Simulation summary

At the HSE06 level, Ga<sub>2</sub>Te<sub>3</sub> (gallium(III) telluride) [Cc] shows a calculated lowest direct band-gap energy E<sub>dir</sub> of 1.456 eV.
At the HSE06 level, wurtzite cadmium oxide shows a calculated lowest direct band-gap energy E<sub>dir</sub> of 1.102 eV. Experimentally, CdO (rocksalt, Fm-3m) has a smallest direct gap of 2.35 eV (direct optical gap).
At the LAK level, PbAlO<sub>3</sub> [P-31m] (-1% uniaxial strain parallel to [11-20]) shows a calculated lowest direct band-gap energy E<sub>dir</sub> of 0.796 eV.
At the AK13 level, Be2Zn3SSe4 [R3m] (at 6 GPa) shows a calculated lowest direct band-gap energy E<sub>dir</sub> of 3.555 eV.